First-principles data

- SiO2(101) (α-cristobalite, 4.9 single silanols/nm²), reaction Mg-O-H* + ZnEt2 → Mg-O-ZnEt* + C2H6 (next cycle's ligand exchange; following O-H* + MgCp2 → O-Mg(C5H5)* + CpH and then O-Mg(C5H5)* + H2O → O-Mg(OH)* + CpH; the grafted Mg is bonded to two O and one OH of the surface), 1.63 nm² supercell: rev-vdW-DF2//r2SCAN+rVV10 (remark: not checked against measurements; includes a rearrangement of the surface; other bonds change too; the starting surface has a lower form) adsorption energy before reaction (negative if bound) -0.82 eV
- Si3N4(0001) (β phase) covered by NH2 at 6.0 per nm² and NH at 6.0 per nm², etch step (*N)2(*NH)Si(NH2) + HCl(g) → (*N)2(*NH)SiCl + NH3(g) (HCl replacing NH2), 1.50 nm² surface cell: rev-vdW-DF2//r2SCAN+rVV10 (remark: not checked against measurements; a proton is already shared or passed in the adsorbed state) adsorption energy before reaction (negative if bound) -0.95 eV
- H-terminated Ge(110) (one H per surface Ge atom), etch step (*Ge)(*GeH)2GeH + N2O(g) → (*GeH)2GeH-O-*Ge + N2(g) (N2O inserting O into the Ge-Ge back bond), 1.36 nm² surface cell: rev-vdW-DF2//r2SCAN+rVV10 (remark: not checked against measurements) adsorption energy before reaction (negative if bound) -0.14 eV, reaction energy (from the separated reactants to the separated products) -2.20 eV, reaction energy (from the separated reactants to the adsorbed products, before desorption) -2.28 eV, desorption energy of the gaseous product 0.08 eV
- chlorine-passivated silicon (111) surface, reaction SiH4(g) + Cl* → SiH3* + HCl(g) (exchange with a surface group; the two bonds swap partners) at a surface Si atom, 1.15 nm² supercell: HSE06-D3(BJ)//r2SCAN+rVV10 (remark: not checked against measurements) adsorption energy before reaction (negative if bound) -0.18 eV, reaction energy (from the separated reactants to the separated products) 0.48 eV, reaction energy (from the separated reactants to the adsorbed products, before desorption) 0.30 eV, desorption energy of the gaseous product 0.18 eV